Calculated properties

With rev-vdW-DF2, we obtain for CH3C(CH)N on Mo(321) a d_min(C–Mo), adsorbate C to surface Mo of 2.22 Å, a d_min(N–Mo), adsorbate N to surface Mo of 2.11 Å, an adsorbate C–H bond length of 1.10 Å, a longest C–C bond in the adsorbed species of 1.50 Å and an adsorbate C–N bond length of 1.38 Å.